Computed values

Q: What does r2SCAN give for K₂SI₃Br₃ (Fmm2, orthorhombic) (ε_biax = +2.4% in the (001) plane)?
A: The average volume per atom is 35.9 Å³ per atom.